{"compound": "ordered SiSe0.5S1.5", "space_group": "Cm", "method": "r2SCAN", "remark": "signs depend on the cell's orientation", "second-harmonic coefficient (d11) [pm/V]": 1.34, "second-harmonic coefficient (d33) [pm/V]": 0.90, "second-harmonic coefficient (d31) [pm/V]": 0.52, "second-harmonic coefficient (d32) [pm/V]": 0.41, "second-harmonic coefficient (d12) [pm/V]": 0.18, "second-harmonic coefficient (d13) [pm/V]": -0.01}
{"compound": "Rb6Si10O23", "space_group": "Amm2", "method": "r2SCAN", "remark": "signs depend on the cell's orientation", "second-harmonic coefficient (d32) [pm/V]": -0.62, "second-harmonic coefficient (d33) [pm/V]": 0.47, "second-harmonic coefficient (d31) [pm/V]": 0.26}
{"compound": "ZnSe", "space_group": "R3m", "method": "r2SCAN", "remark": "signs depend on the cell's orientation", "second-harmonic coefficient (d33) [pm/V]": 25.3, "second-harmonic coefficient (d31) [pm/V]": -10.9, "second-harmonic coefficient (d22) [pm/V]": 6.14}
{"compound": "AlScZn3O6", "space_group": "R3m", "method": "r2SCAN", "remark": "signs depend on the cell's orientation", "second-harmonic coefficient (d31) [pm/V]": 0.94, "second-harmonic coefficient (d22) [pm/V]": 0.13, "second-harmonic coefficient (d33) [pm/V]": 0.02}